Relaxed structures from a DFT study of N on P's site at the P core of the 30° Shockley partial in BP (F-43m)

They can include metastable forms and reference structures, such as a clean host or a free molecule. Learned potentials proposed many of the starting structures, and made any amorphous part.

The defect in the dipole's cell (B288NP287, charge -2), relaxed in r2SCAN:
576
Lattice="17.1489 -15.7539 0.7958 16.2748 15.7539 -0.6512 0 0 12.8304" pbc="T T T"
P 10.003 7.527 -0.245
B 11.874 8.182 -0.155
B 22.997 8.214 -0.195
P 13.761 4.898 -0.1
P 19.335 4.915 -0.083
B 15.617 5.557 -0.081
B 21.172 5.582 -0.125
P 15.607 7.523 -0.094
P 21.16 7.54 -0.135
B 17.462 8.179 -0.091
P 17.476 10.144 -0.07
P 11.894 10.16 -0.136
B 13.769 10.805 -0.077
B 19.328 10.801 -0.09
P 17.539 2.289 -0.013
B 13.798 2.932 -0.044
B 19.374 2.952 -0.039
P 13.818 12.773 -0.013
P 19.367 12.763 -0.044
B 15.692 13.429 0.01
P 15.782 -0.333 0.089
B 12.038 0.3 0.104
B 17.614 0.324 0.067
B 10.346 -2.324 0.227
B 21.468 -2.281 0.212
P 10.186 -0.371 0.164
P 23.419 -5.553 0.361
B 8.552 -4.924 0.393
B 25.289 -4.867 0.449
P 8.526 -2.959 0.385
P 25.293 -2.862 0.407
P 6.723 -5.595 0.47
B 4.938 -2.344 0.557
B 27.21 -2.254 0.728
P 5.118 -0.378 0.702
B 3.28 0.31 0.781
P 32.971 -0.337 0.927
B 31.155 0.334 0.971
P 3.396 2.288 0.956
B 5.298 2.906 1.037
P 27.367 -0.282 1.088
P 5.32 4.89 1.107
B 27.6 3.027 1.228
P 27.619 4.97 1.256
B 7.194 5.541 1.256
B 9.069 8.206 1.323
P 9.054 2.152 1.432
P 25.768 2.398 1.41
P 10.934 4.862 1.426
B 23.934 5.619 1.372
P 23.923 7.563 1.378
B 10.948 2.867 1.492
B 22.14 2.972 1.504
P 16.557 4.906 1.531
P 22.105 4.933 1.465
B 12.805 5.539 1.482
B 18.404 5.566 1.521
P 12.805 7.518 1.465
P 18.391 7.53 1.509
B 14.671 8.174 1.505
B 20.239 8.193 1.48
P 14.69 10.145 1.527
P 20.25 10.157 1.498
B 16.554 10.8 1.543
B 20.402 0.334 1.642
P 14.752 2.282 1.581
P 20.315 2.299 1.564
B 16.598 2.942 1.578
P 16.602 12.768 1.599
B 18.464 13.424 1.589
B 16.831 -12.775 1.746
P 12.995 -0.342 1.709
P 18.57 -0.329 1.673
P 24.075 -0.274 1.667
B 14.835 0.319 1.679
P 14.973 -13.435 1.753
P 16.872 -10.81 1.805
B 18.734 -10.16 1.824
P 18.748 -8.192 1.847
B 15.035 -7.529 1.842
P 15.018 -5.569 1.832
B 16.864 -4.915 1.822
P 11.264 -2.962 1.842
P 16.818 -2.951 1.776
B 13.095 -2.304 1.786
B 18.663 -2.294 1.773
B 8.998 0.127 1.775
B 13.187 -10.137 1.852
P 13.189 -8.182 1.87
B 20.611 -7.542 1.889
P 20.602 -5.569 1.872
B 11.311 -4.922 1.882
B 22.463 -4.904 1.93
P 22.43 -2.93 1.864
B 24.282 -2.233 1.921
P 24.354 -8.22 2.029
B 9.492 -7.537 1.962
P 9.475 -5.584 1.966
B 7.631 -2.108 2.019
N 7.645 -0.558 2.039
B 25.762 0.538 1.985
P 26.233 -5.555 2.097
B 5.824 -4.931 2.098
P 5.839 -2.965 2.136
B 28.116 -4.924 2.252
P 28.155 -2.95 2.319
B 6.299 0.14 2.283
B 30.057 -2.314 2.393
P 2.311 -0.344 2.358
B 0.478 0.326 2.408
P 30.245 -0.334 2.557
B 28.466 0.338 2.634
P 6.267 2.188 2.632
P 28.515 2.333 2.774
B 8.129 2.875 2.946
P 8.134 4.864 2.907
B 26.697 5.627 2.879
B 24.839 3.12 2.976
P 24.839 5.022 2.97
B 10 5.541 2.994
P 10.005 7.531 2.961
B 23.001 8.195 3.01
P 11.936 2.256 3.138
P 23.056 2.337 3.112
P 13.758 4.896 3.105
P 19.338 4.912 3.123
B 15.615 5.556 3.125
B 21.177 5.577 3.08
P 15.605 7.522 3.112
P 21.16 7.534 3.071
B 11.874 8.185 3.053
B 17.46 8.179 3.116
P 17.474 10.143 3.136
P 11.892 10.164 3.073
B 13.767 10.806 3.133
B 19.326 10.801 3.12
B 23.09 0.357 3.217
P 17.544 2.288 3.192
B 13.794 2.93 3.159
B 19.38 2.949 3.166
P 13.813 12.775 3.197
P 19.362 12.764 3.173
B 15.687 13.43 3.22
P 17.742 -13.443 3.334
P 15.794 -0.333 3.287
P 21.303 -0.316 3.28
B 12.023 0.299 3.292
B 17.63 0.324 3.268
B 14.076 -12.761 3.382
B 19.618 -12.789 3.358
P 14.104 -10.8 3.435
P 19.66 -10.822 3.425
B 15.954 -10.149 3.418
P 15.962 -8.186 3.441
B 17.816 -7.534 3.446
P 17.801 -5.57 3.434
B 14.085 -4.916 3.434
P 14.039 -2.955 3.391
P 19.611 -2.95 3.401
B 15.876 -2.297 3.366
B 21.457 -2.28 3.422
P 10.17 -0.381 3.362
B 21.535 -10.182 3.487
P 10.422 -8.185 3.542
P 21.55 -8.202 3.508
B 12.264 -7.529 3.484
P 12.245 -5.574 3.474
B 19.655 -4.916 3.455
B 10.34 -2.328 3.466
B 23.418 -7.544 3.599
P 23.421 -5.554 3.568
B 8.548 -4.931 3.585
P 8.517 -2.962 3.585
P 25.305 -2.874 3.608
P 6.721 -5.606 3.675
B 25.295 -4.873 3.654
B 4.932 -2.341 3.787
B 27.234 -2.265 3.918
P 5.114 -0.37 3.888
B 25.799 0.533 3.872
B 3.272 0.314 3.959
P 32.956 -0.337 4.146
P 27.477 -0.296 4.186
B 31.132 0.333 4.197
P 3.391 2.292 4.154
B 5.292 2.911 4.222
P 5.319 4.895 4.3
B 27.615 3.032 4.403
P 25.793 2.392 4.474
P 27.624 4.971 4.452
B 7.191 5.545 4.462
B 9.068 8.208 4.532
P 9.114 2.219 4.648
P 10.952 4.887 4.633
B 23.933 5.616 4.605
P 23.923 7.558 4.602
B 10.981 2.911 4.701
B 22.135 2.972 4.721
P 16.556 4.904 4.737
P 22.103 4.932 4.68
B 12.817 5.552 4.69
B 18.402 5.561 4.726
P 12.811 7.525 4.671
P 18.385 7.521 4.715
B 14.675 8.177 4.712
B 20.23 8.177 4.687
P 14.692 10.146 4.733
P 20.231 10.131 4.707
P 24.18 -0.268 4.763
P 14.755 2.282 4.783
P 20.311 2.298 4.78
B 16.599 2.941 4.782
B 16.553 10.8 4.75
P 16.596 12.766 4.806
B 18.452 13.425 4.797
P 13.015 -0.345 4.895
P 18.563 -0.33 4.894
B 14.848 0.319 4.872
B 20.386 0.333 4.871
P 14.967 -13.435 4.964
B 16.827 -12.775 4.954
P 16.87 -10.81 5.012
B 18.733 -10.159 5.029
B 15.037 -7.529 5.048
P 15.019 -5.57 5.038
B 16.864 -4.915 5.028
P 11.284 -2.978 5.048
P 16.818 -2.952 4.982
B 13.108 -2.308 4.991
B 18.661 -2.295 4.982
B 9.263 0.268 4.991
B 13.19 -10.136 5.055
P 13.191 -8.182 5.075
P 18.748 -8.19 5.054
B 20.612 -7.539 5.095
P 20.605 -5.565 5.078
B 11.32 -4.935 5.089
B 22.468 -4.899 5.135
P 22.44 -2.921 5.067
B 24.306 -2.225 5.112
P 24.353 -8.217 5.238
B 9.497 -7.552 5.162
P 9.486 -5.607 5.157
P 26.23 -5.552 5.307
B 5.796 -4.978 5.309
B 7.626 -2.42 5.268
P 5.801 -3.036 5.354
B 28.11 -4.918 5.464
P 28.145 -2.94 5.535
B 30.042 -2.308 5.607
P 2.299 -0.342 5.552
B 0.48 0.328 5.602
B 5.918 0.299 5.564
P 7.622 -0.539 5.701
P 30.161 -0.323 5.789
B 28.316 0.362 5.87
P 6.193 2.256 5.855
P 28.47 2.341 5.986
P 8.127 4.865 6.115
B 26.706 5.607 6.084
B 8.122 2.868 6.156
B 24.901 2.965 6.176
P 24.872 4.938 6.173
B 10.002 5.543 6.202
P 10.004 7.532 6.169
B 22.995 8.194 6.219
P 11.965 2.27 6.346
P 23.08 2.316 6.314
P 13.767 4.904 6.313
P 19.333 4.911 6.331
B 15.621 5.559 6.333
B 21.171 5.574 6.289
P 15.607 7.524 6.32
P 21.156 7.529 6.279
B 11.876 8.185 6.259
B 17.46 8.177 6.324
P 17.468 10.141 6.345
P 11.893 10.162 6.278
B 13.768 10.806 6.337
B 19.318 10.793 6.328
B 23.223 0.36 6.399
P 17.54 2.287 6.399
B 13.812 2.939 6.367
B 19.374 2.95 6.375
P 13.815 12.773 6.401
P 19.345 12.757 6.379
B 15.686 13.429 6.424
P 17.741 -13.441 6.538
P 15.79 -0.335 6.494
P 21.373 -0.318 6.469
B 12.115 0.307 6.496
B 17.618 0.323 6.476
B 14.054 -12.767 6.592
B 19.614 -12.785 6.561
P 14.095 -10.803 6.643
P 19.658 -10.819 6.63
B 15.949 -10.152 6.626
P 15.96 -8.187 6.648
P 17.802 -5.569 6.641
B 14.087 -4.92 6.642
P 14.045 -2.959 6.598
P 19.616 -2.947 6.607
B 15.879 -2.299 6.574
B 21.468 -2.281 6.627
P 10.312 -0.365 6.567
B 21.533 -10.181 6.69
P 10.423 -8.2 6.748
P 21.549 -8.201 6.713
B 12.266 -7.538 6.692
B 17.815 -7.534 6.653
P 12.249 -5.584 6.683
B 19.657 -4.914 6.662
B 10.362 -2.343 6.66
B 23.417 -7.541 6.807
P 23.419 -5.551 6.776
B 8.579 -5.02 6.795
P 8.569 -3.104 6.794
P 25.293 -2.861 6.822
P 6.721 -5.623 6.884
B 25.29 -4.866 6.864
B 4.908 -2.343 6.99
B 27.211 -2.253 7.143
P 4.953 -0.347 7.121
B 3.167 0.328 7.196
P 32.962 -0.337 7.335
B 31.149 0.335 7.38
P 3.364 2.304 7.37
B 5.266 2.943 7.448
P 27.369 -0.282 7.503
P 5.306 4.913 7.517
B 27.601 3.027 7.644
P 27.619 4.971 7.672
B 7.188 5.546 7.672
B 9.069 8.208 7.739
P 9.141 2.233 7.849
P 25.768 2.398 7.826
P 10.96 4.895 7.84
B 23.934 5.61 7.788
P 23.926 7.549 7.793
B 11 2.924 7.906
B 22.139 2.968 7.92
P 16.558 4.905 7.946
P 22.104 4.928 7.88
B 12.822 5.558 7.898
B 18.403 5.561 7.936
P 12.812 7.529 7.88
P 18.386 7.521 7.924
B 14.676 8.18 7.92
B 20.231 8.175 7.895
P 14.689 10.148 7.943
P 20.233 10.13 7.913
P 14.762 2.284 7.995
P 20.314 2.297 7.98
B 16.603 2.942 7.993
B 16.55 10.8 7.959
P 16.59 12.766 8.016
B 18.443 13.425 8.008
P 13.044 -0.344 8.117
P 18.568 -0.33 8.088
P 24.075 -0.274 8.083
B 14.864 0.32 8.089
B 20.4 0.333 8.058
P 14.969 -13.434 8.166
B 16.827 -12.774 8.158
P 16.87 -10.809 8.219
B 18.732 -10.158 8.236
P 15.019 -5.57 8.247
B 16.865 -4.915 8.237
P 16.821 -2.952 8.191
B 13.117 -2.309 8.198
B 18.664 -2.295 8.188
P 7.659 -0.547 8.191
B 9.379 0.29 8.152
B 13.188 -10.139 8.268
P 13.19 -8.185 8.286
P 18.746 -8.191 8.261
B 15.036 -7.531 8.258
B 20.61 -7.541 8.302
P 20.602 -5.568 8.286
B 11.325 -4.942 8.296
B 22.462 -4.903 8.345
P 11.293 -2.981 8.257
P 22.429 -2.929 8.279
B 24.282 -2.232 8.337
P 24.353 -8.216 8.445
B 9.504 -7.572 8.375
P 9.499 -5.638 8.378
B 7.651 -2.458 8.399
B 25.763 0.538 8.401
P 26.233 -5.553 8.512
B 5.799 -4.979 8.511
P 5.808 -3.033 8.547
B 28.116 -4.923 8.667
P 28.155 -2.949 8.735
B 5.972 0.292 8.702
B 30.056 -2.314 8.809
P 2.254 -0.342 8.783
B 0.442 0.329 8.827
P 30.247 -0.333 8.974
P 6.21 2.25 9.045
B 28.468 0.338 9.051
P 28.515 2.334 9.191
P 8.13 4.862 9.32
B 26.698 5.625 9.301
B 8.132 2.861 9.359
B 24.839 3.119 9.394
P 24.839 5.021 9.389
B 10.004 5.544 9.409
P 10.004 7.533 9.377
B 23.002 8.183 9.424
P 23.055 2.337 9.529
P 13.767 4.905 9.522
P 19.337 4.909 9.539
B 15.621 5.56 9.541
B 21.176 5.572 9.496
P 15.608 7.525 9.528
P 21.159 7.527 9.486
B 11.876 8.187 9.469
B 17.461 8.179 9.532
P 11.892 10.165 9.49
B 13.767 10.807 9.55
B 19.323 10.797 9.533
B 23.089 0.356 9.633
P 11.965 2.271 9.556
P 17.544 2.288 9.609
B 13.812 2.94 9.576
B 19.38 2.947 9.583
P 17.472 10.143 9.552
P 13.811 12.775 9.615
P 19.358 12.761 9.581
B 15.684 13.43 9.639
P 15.796 -0.334 9.711
P 21.301 -0.316 9.697
B 12.108 0.307 9.701
B 17.631 0.324 9.688
P 17.728 -13.441 9.751
B 14.077 -12.762 9.799
B 19.601 -12.78 9.778
P 19.652 -10.816 9.842
B 15.954 -10.15 9.835
P 14.046 -2.957 9.81
P 19.611 -2.951 9.818
B 15.881 -2.298 9.784
B 21.456 -2.28 9.838
P 10.3 -0.36 9.767
P 14.103 -10.8 9.852
B 21.527 -10.172 9.905
P 15.962 -8.186 9.858
P 21.546 -8.197 9.924
B 12.266 -7.533 9.902
B 17.816 -7.535 9.862
P 12.25 -5.58 9.894
P 17.801 -5.57 9.851
B 14.088 -4.918 9.852
B 19.655 -4.917 9.871
B 10.361 -2.333 9.856
P 10.424 -8.189 9.968
B 23.417 -7.542 10.015
P 23.42 -5.553 9.983
B 8.578 -4.998 9.99
P 8.562 -3.067 9.983
P 25.305 -2.874 10.024
P 6.727 -5.625 10.087
B 25.294 -4.872 10.07
B 4.928 -2.34 10.187
B 27.235 -2.265 10.334
P 5.022 -0.352 10.307
B 25.8 0.533 10.289
B 3.208 0.319 10.383
P 27.478 -0.296 10.603
P 32.952 -0.337 10.575
B 31.13 0.333 10.621
P 3.374 2.296 10.571
B 5.274 2.931 10.647
P 5.31 4.905 10.72
B 27.615 3.032 10.822
P 25.793 2.393 10.892
P 27.624 4.972 10.873
B 7.189 5.542 10.877
B 9.068 8.207 10.948
P 10.958 4.89 11.048
B 23.933 5.619 11.024
P 23.923 7.562 11.023
P 9.135 2.223 11.055
B 10.991 2.919 11.115
B 22.135 2.973 11.138
P 22.103 4.933 11.098
B 12.82 5.556 11.106
B 18.403 5.562 11.143
P 12.813 7.526 11.088
P 18.387 7.523 11.131
B 14.677 8.179 11.128
B 20.232 8.18 11.101
P 20.238 10.135 11.118
P 7.626 -0.527 11.223
P 24.18 -0.268 11.179
P 14.755 2.283 11.206
P 20.311 2.299 11.197
B 16.6 2.941 11.201
P 16.557 4.905 11.154
P 14.694 10.147 11.15
B 16.556 10.801 11.167
P 16.602 12.767 11.222
B 18.46 13.426 11.212
P 13.01 -0.344 11.338
P 18.561 -0.33 11.314
B 9.344 0.278 11.335
B 14.845 0.319 11.304
B 20.385 0.333 11.288
P 14.966 -13.435 11.384
B 16.826 -12.775 11.376
P 16.87 -10.81 11.431
B 18.732 -10.158 11.45
B 16.864 -4.915 11.446
P 16.817 -2.952 11.402
B 13.107 -2.307 11.406
B 18.66 -2.295 11.4
B 13.19 -10.135 11.473
P 13.191 -8.181 11.494
P 18.747 -8.19 11.472
B 15.036 -7.529 11.466
B 20.612 -7.54 11.514
P 15.018 -5.569 11.457
P 20.605 -5.566 11.495
B 11.318 -4.931 11.503
P 11.282 -2.973 11.463
P 22.44 -2.921 11.483
B 24.305 -2.225 11.528
B 9.495 -7.543 11.594
P 9.482 -5.593 11.598
B 22.468 -4.899 11.551
B 7.648 -2.407 11.588
P 24.353 -8.219 11.652
P 26.23 -5.552 11.723
B 5.803 -4.971 11.713
P 5.823 -3.028 11.744
B 28.11 -4.919 11.88
B 6.021 0.284 11.924
P 28.145 -2.94 11.952
B 30.042 -2.309 12.025
P 2.315 -0.343 11.991
B 0.492 0.326 12.036
P 30.161 -0.324 12.21
P 6.21 2.24 12.246
B 28.317 0.362 12.288
P 28.47 2.34 12.404
P 8.127 4.854 12.526
B 26.704 5.614 12.505
B 8.114 2.854 12.562
B 24.901 2.967 12.592
P 24.872 4.941 12.591
B 9.997 5.536 12.616
P 23.081 2.318 12.73
B 23.224 0.361 12.814
P 11.945 2.259 12.767
P 21.374 -0.317 12.884
P 17.746 -13.443 12.96
B 14.055 -12.768 13.011
B 19.62 -12.788 12.987
B 15.95 -10.152 13.044
P 14.036 -2.955 13.018
P 19.616 -2.947 13.023
B 15.873 -2.297 12.993
P 14.096 -10.803 13.061
P 19.66 -10.822 13.051
B 21.536 -10.185 13.115
P 15.961 -8.187 13.065
P 21.55 -8.204 13.134
B 12.262 -7.531 13.11
B 17.816 -7.535 13.07
P 12.242 -5.574 13.102
P 17.802 -5.569 13.058
B 14.083 -4.917 13.06
B 19.657 -4.914 13.078
P 10.419 -8.19 13.173
B 23.418 -7.544 13.223
